DFT results

[PBEsol] MgMn₂F₆ (space group R3̄), (0001) facet, 20.3 Å thin film: largest on-site spin moment = 4.325 μ_B
[HSE06] Fe9PtPdNi (space group Amm2): largest on-site spin moment = 3.258 μ_B
[r2SCAN+D3(BJ)] Hf4VS8Se2 (space group Cm), sheet, 1 layer: largest on-site spin moment = 1.110 μ_B
[HSE06] Ba₂RuFeO₆ (space group Fm3̄m), Mn substituting for Fe, site fraction 1/4 (remark: not the ground state; doubtful): largest on-site spin moment = 4.153 μ_B
[PBE0] ZnCdTe2 (space group R3m), In substituting for Zn, 1 in 7: largest on-site spin moment = 0.136 μ_B
[MVS] Sr₃HfFe₂O₉ (space group P3̄m1), Ru substituting for Fe, site fraction 1/6 (remark: doubtful: the cells may differ in a second way, such as a distortion that only some of them made, so their differences needn't come from the stated change): largest on-site spin moment = 3.827 μ_B
[r2SCAN] FeSeO4 (space group Pmn21), (100) surface, 11.9 Å film (remark: not the ground state): largest on-site spin moment = 3.534 μ_B
[BEEF-vdW] vacancy-ordered double perovskite Cs₂TeBr₆ (space group Fm3̄m), neutral vacancy on the Cs sublattice, supercell size: 36 atoms (remark: doubtful: the cell's symmetry or starting geometry may have kept it from a lower structure): largest on-site spin moment = 0.032 μ_B
[HSE06] YNiO3 (space group Pnma), (100) surface, 5.5 Å film: largest on-site spin moment = 0.916 μ_B
[HISS] CoTeO₃ (space group Pnma) (remark: not the ground state): largest on-site spin moment = 2.732 μ_B
[r2SCAN-L] ilmenite-type NiTiO₃ (remark: not the ground state): largest on-site spin moment = 1.583 μ_B; vs measured: ordered moment 2.25 μB (ilmenite, for Ni)
[PBEsol+U] Li₃UO₄ (space group I4/mmm), (100) facet, 6.7 Å thin film: largest on-site spin moment = 0.835 μ_B
[r2SCAN+D3(BJ)] Cs2RuCl6 (space group Fm-3m), (110) surface, 7.2 Å film: largest on-site spin moment = 1.450 μ_B
[DD-RSH-CAM] LiO₂ (space group P2₁/c), F substituting for O (4-fold site), site fraction 1/32: largest on-site spin moment = 0.461 μ_B
[PBEsol] AlNbO₄ (space group P2), P substituting for O (site 4 of 6), site fraction 1/24 (remark: doubtful: differences from other cells or methods may come from unequal k-meshes, smearings or other settings): largest on-site spin moment = 0.372 μ_B
[PBEsol] KFeMo₂O₈ (space group P3̄), neutral vacancy on the Mo sublattice, supercell size: 36 atoms: largest on-site spin moment = 3.793 μ_B
[PBEsol] CaFeSn₃ (space group I4mm), (100) facet, 7.1 Å thin film (remark: doubtful: the cells may differ in a second way, such as a distortion that only some of them made, so their differences needn't come from the stated change): largest on-site spin moment = 2.215 μ_B
[HSE06] MnCr₂TeO₈ (space group Cmmm), (100) facet, 9.5 Å thin film (remark: not the ground state): largest on-site spin moment = 2.802 μ_B
[HSE06] wurtzite BeO, Rh substituting for Be, site fraction 1/18 (remark: doubtful: two programs disagree under PBEsol): largest on-site spin moment = 2.176 μ_B
[HSE06] MoO2Cl2, H substituting for O (site 2 of 2) in a sheet, 1 in 8 (remark: doubtful: the result may have an error that comes from the set-up or the analysis): largest on-site spin moment = 0.443 μ_B
[r2SCAN] LaAlTa2O8 (space group Cm), neutral O vacancy (site 4 of 8), 48-atom cell (remark: doubtful): largest on-site spin moment = 0.489 μ_B
[r2SCAN] Li₂UBr₆ (space group C2/m): largest on-site spin moment = 2.067 μ_B
[vdW-DF2] kesterite Cu₂ZnSnS₄, W substituting for Sn, site fraction 1/4: largest on-site spin moment = 1.151 μ_B
[HSE06] Ca₂Ru₃O₈ (space group C2/m), (110) facet, 9.9 Å thin film: largest on-site spin moment = 1.331 μ_B